Simulation summary

Crystal, Space group, Case, Method, Remark, Result
Sn3Ge2Si, P3m1, "+1.5% biaxial strain in the (0001) plane, other dimensions held", GGA-PBEsol, -, DOS within ~0.4 eV of E_F 0.157 states/eV per atom; strain-induced change in total energy 4.372 meV atom⁻¹; mean in-plane normal stress in the tension-positive convention 1.701 GPa
Ni6Pt2LaCaB2, No. 191, "ε_biax = +2% in the (0001) plane, all other strains zero", r2SCAN meta-GGA, -, DOS within ~0.4 eV of E_F 0.455 states/eV per atom; strain-induced change in total energy 12.11 meV atom⁻¹; mean in-plane normal stress in the tension-positive convention 6.883 GPa
Zr5HfC3N3, No. 8, ε_biax = -1.2% in the (001) plane, LAK, -, DOS within ~0.4 eV of E_F 0.264 states/eV per atom
AgTl5, I4/mcm, -, HSE06 hybrid DFT, -, DOS within ~0.4 eV of E_F 0.391 states/eV per atom
Zr8Cu2GaPd, P422, -, rMS-RPBEl, -, DOS within ~0.4 eV of E_F 1.229 states/eV per atom
IrLaSbO6, No. 149, -, GGA-PBEsol, -, DOS within ~0.4 eV of E_F 0.482 states/eV per atom; spin polarization near the Fermi level -39.40 %; maximum spin magnetic moment on a single atom 0.619 Bohr magnetons
InIrPdCa2, No. 62, -, r2SCAN meta-GGA, -, DOS within ~0.4 eV of E_F 0.431 states/eV per atom; ΔE relative to the Pmmn ordered structure (0% unlike pairs) 19.23 meV atom⁻¹
GePb8C3, No. 156, -, r2SCAN+rVV10, -, DOS within ~0.4 eV of E_F 0.407 states/eV per atom
Sn2Pd7AgAu2, No. 8, -, SCAN+rVV10, -, DOS within ~0.4 eV of E_F 0.426 states/eV per atom
AlIn5As3Sb3, No. 38, -, BEEF-vdW, doubtful: this method may have relaxed the cell to another structure than the given one, DOS within ~0.4 eV of E_F 0.408 states/eV per atom
Hf3O5, No. 15, lattice fixed to that of Ti3O5, r2SCAN meta-GGA, "doubtful: the average over energy may be far from the value at the Fermi level itself, and can even change the other way", DOS within ~0.4 eV of E_F 0.249 states/eV per atom
ordered NbMo0.5W0.5S3Se, No. 1, ε_biax = -3% in the (001) plane, rev-vdW-DF2, -, DOS within ~0.4 eV of E_F 0.506 states/eV per atom; strain-induced change in total energy 16.36 meV atom⁻¹; mean in-plane normal stress in the tension-positive convention -4.720 GPa
ordered FeSn1.25Si0.75, No. 5, -, DFT-LDA, "doubtful: the average over energy may be far from the value at the Fermi level itself, and can even change the other way", DOS within ~0.4 eV of E_F 0.483 states/eV per atom
CrPSiO, Pmc21, spins up-up-down-down, AM05, -, DOS within ~0.4 eV of E_F 0.377 states/eV per atom; maximum spin magnetic moment on a single atom 3.136 Bohr magnetons; ΔE relative to the FM-initialised state -86.68 meV per Cr atom
Fe2HfSr3O9, No. 123, -, GGA-PBEsol, -, DOS within ~0.4 eV of E_F 0.222 states/eV per atom; spin polarization near the Fermi level -42.11 %; maximum spin magnetic moment on a single atom 2.694 Bohr magnetons
PtAgB, No. 164, uniaxially strained by -3% along [11-20], HSE12s, "doubtful: the cells may differ in a second way, such as a distortion that only some of them made, so their differences needn't come from the stated change", DOS within ~0.4 eV of E_F 0.311 states/eV per atom